{"formula": "Ge(100)-(2×1), with one H on each dimer atom", "case": "etch step (*Ge)2(*GeH)GeH + HBr(g) → (*Ge)(*GeH)GeHBr + *GeH (HBr breaking the Ge-Ge back bond), 1.28 nm² cell", "xc": "RPBE//r²SCAN+rVV10", "remark": "not checked against measurements", "adsorption energy of the pre-reaction complex (negative if exothermic) [eV]": 0.15, "product energy minus the sum of the isolated reactant energies [eV]": 0.40}
{"formula": "NH2-functionalized Si(100)-(2×1) with one NH2/H pair on each dimer, identically oriented throughout the row", "case": "reaction N-H* + SiH3(NiPr2) → N-SiH3* + HNiPr2 (first ligand exchange), slab area 1.18 nm² per cell", "xc": "RPBE//r²SCAN+rVV10", "remark": "not checked against measurements", "energy of adsorption of the unreacted species (exothermic taken as negative) [eV]": 0.47, "reaction energy after byproduct desorption, relative to the separated reactants [eV]": -0.11, "final-state energy with the by-product desorbed, referenced to the isolated reactants (best site found) [eV]": -0.19, "reaction energy ΔE from non-interacting reactants to adsorbed products, desorption not included [eV]": 0.05, "energy of desorption of the volatile reaction product [eV]": -0.17}
{"formula": "bare siloxane-terminated α-quartz SiO2(0001)", "case": "reaction H2 → H* + H* (dissociative adsorption), slab area 1.44 nm² per cell", "xc": "HSE06-D3(BJ)//r²SCAN+rVV10 with a CCSD(T) cluster correction", "remark": "not checked against measurements", "energy of adsorption of the unreacted species (exothermic taken as negative) [eV]": -0.05}
{"formula": "fluorinated wurtzite ZnO(10-10) slab with 11.9 F per nm² of surface", "case": "etch step HBr(g) → Br (on 2 Zn) + H (on 1 O), with the surface's O-Zn formed, and F-Zn and O-Zn parted (HBr splitting its H-Br bond, starting over Zn and O), supercell cross-section 1.34 nm²", "xc": "r²SCAN+rVV10", "remark": "not checked against measurements; the surface is metastable, as it has a lower form", "adsorption energy of the pre-reaction complex (negative if exothermic) [eV]": -0.38, "product energy minus the sum of the isolated reactant energies [eV]": -1.29}
{"formula": "β-Si3N4(0001) (NH2: 6.0/nm², NH: 6.0/nm²)", "case": "reaction N-H* + TiF4 → N-TiF3* + HF (first ligand exchange), slab area 1.50 nm² per cell", "xc": "HSE06-D3(BJ)//r²SCAN+rVV10 with a CCSD(T) cluster correction", "remark": "not checked against measurements", "energy of adsorption of the unreacted species (exothermic taken as negative) [eV]": -1.33, "reaction energy after byproduct desorption, relative to the separated reactants [eV]": 0.16, "reaction energy ΔE from non-interacting reactants to adsorbed products, desorption not included [eV]": 0.09, "energy of desorption of the volatile reaction product [eV]": 0.06}
{"formula": "fluorinated monoclinic ZrO2(-111), with 18.0 F per nm²", "case": "ligand transfer F* + NbCl5 → Cl* + NbFCl4, which hands Cl to a top Zr atom (originally bonded to 5 F and 3 O), 1.33 nm² cell", "xc": "r²SCAN+rVV10", "remark": "not checked against measurements; the starting site has a lower form; the surface is metastable, as it has a lower form", "adsorption energy of the unreacted molecule (negative = exothermic) [eV]": -0.81, "final-state energy before desorption, relative to the separated reactants [eV]": -0.33, "overall reaction energy for the lowest-energy surface structure found, separated reactants to separated products [eV]": 0.16}
{"formula": "otherwise adsorbate-free GaAs(110) surface", "case": "reaction H2(g) + Cl* → H* + HCl(g) (exchange with a surface group; the molecule's H atom bonds to the surface group's Cl atom, and the rest of the molecule stays on the surface) at a surface Ga atom, H* on an As next to the site, 1.35 nm² cell", "xc": "r²SCAN+rVV10", "remark": "not checked against measurements", "precursor-state adsorption energy before reaction (negative = bound) [eV]": -0.11, "net reaction energy including product desorption, from separated reactants to separated products [eV]": 1.14}
{"formula": "bare bixbyite In2O3(111) slab", "case": "etch step CH2F2(g) → CH2F (on 1 O) + F (on 2 In) (CH2F2 breaking its C-F bond), supercell cross-section 1.78 nm²", "xc": "RPBE//r²SCAN+rVV10", "remark": "not checked against measurements", "adsorption energy of the pre-reaction complex (negative if exothermic) [eV]": -0.01, "product energy minus the sum of the isolated reactant energies [eV]": -1.26}
{"formula": "(010)-oriented β-Ga2O3 with a hydroxylated surface, 5.8 terminal and 5.8 bridge-bonded OH per nm²", "case": "reaction OH* + phenol → OPh* + H2O (surface group's replacement), periodic surface cell, 1.37 nm²", "xc": "rev-vdW-DF2//r²SCAN+rVV10", "remark": "not checked against measurements", "precursor-state adsorption energy before reaction (negative = bound) [eV]": -0.90, "net reaction energy including product desorption, from separated reactants to separated products [eV]": -0.15, "best-site reaction energy including product desorption, from separated reactants to separated products (best of the sites found) [eV]": -0.31, "product-complex energy relative to the separated reactants (products adsorbed, not yet desorbed) [eV]": -0.49, "desorption energy of the volatile product [eV]": 0.33}
{"formula": "(100) surface of Si0.5Ge0.5 in the 2×1 reconstruction with one F at each end of every dimer", "case": "etch step F2(g) → F (on a further Si) + F (on the site's neighbour Ge and a further Ge), with the surface's Ge-Ge parted (the first reaction of F2 near the Si-Ge back bond of (*Ge)2(*GeF)SiF), at a site with one Si that starts bonded to F at 1.59, Ge at 2.38, Ge at 2.39 and Ge at 2.46 Å, 1.22 nm² cell", "xc": "r²SCAN+rVV10", "remark": "not checked against measurements; one random arrangement of the alloy", "adsorption energy of the pre-reaction complex (negative if exothermic) [eV]": -0.25, "product energy minus the sum of the isolated reactant energies [eV]": -5.38}
{"formula": "amorphous Al2O3 (7.2 F nm⁻²)", "case": "ligand transfer F* + SiCl(CH3)3 → Cl* + SiF(CH3)3, which hands Cl to a top Al atom (originally bonded to 2 O and 2 F), 1.11 nm^2 surface supercell", "xc": "r²SCAN+rVV10", "remark": "not checked against measurements; one patch of a glass that a learned potential made; the surface is metastable, as it has a lower form", "adsorption energy of the unreacted molecule (negative = exothermic) [eV]": -0.84, "reaction energy ΔE = E(separated products) − E(separated reactants) [eV]": -0.16, "final-state energy before desorption, relative to the separated reactants [eV]": -0.60, "energy to desorb the gaseous product [eV]": 0.44}
{"formula": "clean (2×2)-reconstructed InAs(111)B surface", "case": "reaction HCl(g) → Cl* + H* (dissociative adsorption) at two atoms of one trimer (bare As and bare As), periodic surface cell, 1.92 nm²", "xc": "RPBE//r²SCAN+rVV10", "remark": "not checked against measurements", "precursor-state adsorption energy before reaction (negative = bound) [eV]": 0.00, "reaction energy with the separated reactants as the zero of energy, to the product [eV]": 1.14, "best-site reaction energy, separated reactants to product (best of the sites found) [eV]": 1.13}
{"formula": "hydroxylated monoclinic-phase HfO2 (-111), OH site density 2.3 per nm² terminal plus 2.3 per nm² bridging", "case": "reaction O-H* + Cu(hfac)(vtms) → O-Cu(vtms)* + Hhfac (first ligand exchange; vtms = vinyltrimethylsilane), periodic surface cell, 1.31 nm²", "xc": "RPBE//r²SCAN+rVV10", "remark": "not checked against measurements; a bond of the adsorbed molecule has already changed; other bonds change too", "precursor-state adsorption energy before reaction (negative = bound) [eV]": 1.18}
{"formula": "clean InN(11-20)", "case": "reaction H2O(g) → OH* + H* (dissociative adsorption; OH goes to the In atom and H to the N atom) at two bonded surface atoms (bare In and bare N), 1.40 nm² cell", "xc": "rev-vdW-DF2//r²SCAN+rVV10", "remark": "not checked against measurements", "precursor-state adsorption energy before reaction (negative = bound) [eV]": -1.27, "reaction energy with the separated reactants as the zero of energy, to the product [eV]": -1.42}